Computed values

PET-MAD-S 1.6+D3(BJ) (machine-learned potential) gives Ba2BiNSr (No. 123) an elastic constant C44 of 34.86 GPa, a Poisson's ratio (Hill average) of 0.212, a longitudinal speed of sound in a polycrystal of 3.709 km/s, a transverse speed of sound in a polycrystal of 2.241 km/s and an elastic Debye temperature of 234.1 K. HSE06 gives Ca2GaO6Sb (No. 87) a calculated band gap of 4.07 eV. SG4 gives Ba2Cd2Cu2S5 (No. 12) a volume of 21.9 Å³/atom. LDA gives LiPRhY (No. 216) an electron effective mass of 0.39 m_e. optPBE-vdW predicts that MgPtRhSc (No. 216) has a Poisson's ratio (Hill average) of 0.377. r²SCAN gives BeCu2SnTe4 (No. 82) a volume of 27.1 Å³/atom. r²SCAN predicts that Mg2P4PbSi (No. 82) (remark: without LO-TO splitting) has a highest zone-center phonon of 459 cm-1. optB88-vdW gives InMo3 (No. 123) a volume of 17.2 Å³/atom. r²SCAN predicts that Al2As4Ba2Sr (No. 12) has a hole mass (harmonic mean over directions) of 0.590 m_e, a shear modulus (Hill average) of 23.92 GPa, a Young's modulus (Hill average) of 59.90 GPa, a Poisson's ratio (Hill average) of 0.252 and a longitudinal speed of sound in a polycrystal of 3.941 km/s. TASK gives Ba2O6RhTa (No. 225) (remark: doubtful) an electron effective mass of 0.41 m_e. PBEsol predicts that CsCaAt3 (P63/mmc) has a mean electronic relative permittivity of 4.111, a long-wavelength refractive index (mean over directions) of 2.028 and a birefringence (extraordinary less ordinary index) of -0.022. rVV10 gives Br2HY (No. 194) a volume of 22.4 Å³/atom.